Q: What does optB88-vdW//rev-vdW-DF2 give for CHOH* → COH* + H* on Rh(111) (remark: the same calculation in rev-vdW-DF2 missed its lab check)?
A: The transition-state energy relative to the adsorbed reactant is 0.11 eV.

Q: What does rev-vdW-DF2 give for a layer of adsorbed C5H5 on a Ru(10-11) slab (0.93 nm² cell) (remark: not checked against measurements; a forced packing, past saturation)?
A: The mean formation energy per adsorbate at 4.3 per nm², against CH4(g) and H2(g) is 4.48 eV.

Q: What does r²SCAN-D4//ωB97X-D3(BJ) give for gaseous Zn(OMe) (name: methoxozinc) (remark: not checked against measurements; the ion is at best metastable)?
A: The adiabatic IP is 8.50 eV.

Task: estimate the HSE06-D3(BJ)//r²SCAN+rVV10 with a CCSD(T) cluster correction result for the etch step (*Ge)(*Si)SiH2 + H(g) → (*Ge)SiH3 + *Si• (H• breaking the Si-Si back bond; once the site has reacted with 1 H2) on (100) surface of Si0.5Ge0.5 in the 2×1 reconstruction with one H at each end of every dimer (at a site with one Si that starts bonded to H at 1.49, H at 1.49, Si at 2.35 and Ge at 2.39 Å, whose 2.35 Å bond breaks, 1.22 nm² cell) (remark: not checked against measurements; one random arrangement of the alloy).
Answer: reaction energy from separated reactants to product -1.07 eV

Task: estimate the optB88-vdW//rev-vdW-DF2 result for the surface reaction CH3NH_ads → CH3_ads + NH_ads at the Ni/Si-terminated (111) surface of NiSi (remark: the same calculation in rev-vdW-DF2 missed its lab check).
Answer: transition-state energy relative to the adsorbed reactant 1.96 eV

Q: What does r²SCAN+rVV10 give for wurtzite AlN with Zn on 8.33% of the cation sites and Ti on 8.33% of the cation sites ((0001) film at +3% biaxial strain, one quasi-random Al40Zn4Ti4N48 cell)?
A: The volumetric mass density is 3.462 g/cm³, the effective IR-active phonon frequency for E ⊥ c is 597 cm⁻¹ and the effective polar phonon frequency (∥ c) is 507 cm⁻¹.

Task: estimate the r²SCAN+rVV10//rev-vdW-DF2 result for the reaction IrCp(CO)2(g) + 5/8 N2H4(g) → Ir(s) + 3/4 CpH(g) + 5/4 HCN(g) + 2 CO(g) + 7/8 H2(g) (remark: this method missed its lab check, putting depositions too far uphill).
Answer: electronic energy of reaction 2.79 eV, Gibbs free energy of reaction at 200 °C and 1 bar partial pressure of each gas 0.13 eV, Gibbs free energy of reaction at 300 °C and 1 bar partial pressure of each gas -0.33 eV and Gibbs free energy of reaction at 400 °C and 1 bar partial pressure of each gas -0.80 eV

Q: What does transition-state theory with Eckart tunneling on r²SCAN-D4//ωB97X-D3(BJ) give for the homogeneous gas reaction in which RhCl(PF3)2 oxidatively adds H2 to afford RhH2Cl(PF3)2 (remark: the same calculation in ωB97M-V missed its lab check on rates; in ωB97M-V at 300 °C it's limited by collisions, so only an upper bound; overstated, as the saddle lies below the reactants; may be far slower at low pressure)?
A: The decadic logarithm of the reaction rate constant in cm³ per molecule per second at 100 °C in the high-pressure limit is -8.8, the decadic logarithm of the reaction rate constant in cm³ per molecule per second at 200 °C in the high-pressure limit is -8.9, the decadic logarithm of the reaction rate constant in cm³ per molecule per second at 300 °C in the high-pressure limit is -9.2 and the decadic logarithm of the reaction rate constant in cm³ per molecule per second at 400 °C in the high-pressure limit is -9.5.

Q: What does ωB97M-V//ωB97X-D3(BJ) give for the gas-phase dissociation SiMe2(NHtBu)⁺ → SiMe(NHtBu)⁺ + CH3 (remark: not checked against measurements)?
A: The E_diss at 0 K is 4.16 eV.

Task: estimate the ωB97M-V//ωB97X-D3(BJ) result for gaseous FNO (name: nitrosyl fluoride) (remark: not checked against measurements).
Answer: vertical IE 13.02 eV, IP_ad (cation is a complex of weakly interacting fragments) 11.86 eV, E(neutral) − E(anion) with both at the neutral equilibrium geometry 0.31 eV, electron affinity (adiabatic, anion much stretched) 1.23 eV and VDE of the anion (substantial bond elongation) 2.36 eV

Task: estimate the DFT-r2SCAN result for a freestanding (100) thin film (t = 1.9 nm) of RuSi in Pm-3m, #221 (13 atomic layers, both faces Si-terminated, 300 K, current along [011]) (remark: not checked against measurements).
Answer: conductance per unit width in the ballistic limit (Fermi energy shifted by -0.2 eV) 13.8 G₀/nm, conductance per unit width in the ballistic limit (Fermi energy shifted by -0.1 eV) 14.6 G₀/nm, conductance per unit width in the ballistic limit (Fermi energy shifted by +0.1 eV) 14.2 G₀/nm and conductance per unit width in the ballistic limit (Fermi energy shifted by +0.2 eV) 11.9 G₀/nm

Task: estimate the rev-vdW-DF2 result for chd adsorbed on N/Ti-terminated TiN(100) (chd: 1,3-cyclohexadiene).
Answer: ΔE_ZPE upon adsorption 0.01 eV, q_Bader(ads) -0.17 e, change in work function due to adsorption of one adsorbate per 1.07 nm² -0.35 eV and wavenumber of the stiffest harmonic adsorbate mode 3084 cm⁻¹